Simulation summary

the second intermediate in the aqueous cleavage of the Zn-O bond of Zn(OH)(H2O)2-OGa(OH)2(H2O) (a cluster model of an oxide of In, Ga, Zn or Sn, such as IGZO or ITO) by HF2⁻, 3 further explicit waters, etchant at 1 mol/L, a path on which the metal first binds the new group; at this point: with the bond whole and a new group other than water on the metal by ωB97M-V/SMD//B3LYP-D4 => Zn-O WBO (bond to leaving group) 0.11